Computed values

At the r2SCAN level, VPt₈ [I4/mmm, tetragonal] shows a V/N of 15.0 Å³ per atom. According to r2SCAN, Pb2VO4 [I4/mmm] has a magnetization M of 0.14 μ_B/atom.